First-principles data

CuAl2-type FeGe$_2$
functional: GGA-PBEsol
E$_{form}$: -0.16 eV per atom